* monoclinic LiSr3AlAs2Se2 (P2/m, #10): DFT-r2SCAN magnetic moment 0.00 μB per atom
* FeCo2Ge4 (C2/m): DFT-r2SCAN magnetic moment 0.00 μB per atom
* monoclinic niobium vanadium sulfide (NbV27S48) (C2/m, #12): DFT-r2SCAN magnetic moment 0.58 μB per atom
* tetragonal GaSi2C4P (I-42m, #121): DFT-r2SCAN magnetic moment 0.00 μB per atom
* orthorhombic dysprosium ruthenium boride (DyRuB2) (Pnma, #62): DFT-PBEsol (remark: 4f moments left out) magnetic moment 0.00 μB per atom
* tetragonal lanthanum nickel phosphide (La3Ni8P8) (P4/mmm, #123): DFT-r2SCAN magnetic moment 0.00 μB per atom
* cubic intermetallic Rh2InGa (Fm-3m, #225): DFT-r2SCAN magnetic moment 0.00 μB per atom
* orthorhombic iron tin antimonide (Fe4SnSb3) (Amm2, #38): DFT-r2SCAN (remark: the magnetic order is undecided) magnetic moment 1.37 μB per atom
* monoclinic silver gallium vanadium oxide (AgGaV2O7) (C2, #5): DFT-HSE06 magnetic moment 0.00 μB per atom
* orthorhombic MgGa3GeN5 (Cmc2_1, #36): DFT-r2SCAN magnetic moment 0.00 μB per atom
* monoclinic cesium scandium telluride (CsScTe2) (C2/c, #15): DFT-r2SCAN magnetic moment 0.00 μB per atom
* Y15Ga3TeS11 (P1): DFT-r2SCAN magnetic moment 0.00 μB per atom
* hexagonal strontium tin oxide (SrSn3O4) (P-62c, #190): DFT-r2SCAN magnetic moment 0.00 μB per atom
* orthorhombic lithium manganese oxide (Li15MnO8) (Pmm2, #25): DFT-r2SCAN magnetic moment 0.08 μB per atom
* CsTa8Si2Te8 (P422): r2SCAN+rVV10 magnetic moment 0.00 μB per atom
* hexagonal calcium aluminum phosphide (Ca6AlP5) (P6_3/mcm, #193): DFT-r2SCAN magnetic moment 0.00 μB per atom